Within hybrid DFT (HSE06), a Pt-on-Ru substitution in cubic In₃RuY (Pm3̄m, cubic) (1 in 6) (remark: doubtful) is found to have a substitution energy of -1.23 eV. Within r2SCAN+D3(BJ), a Sb-on-Pt substitution (next to 3 Pt and 3 Te) in rhombohedral Pt₂Te₃ (R3̄m, rhombohedral) (1 in 16) is found to have a substitution energy of 1.33 eV.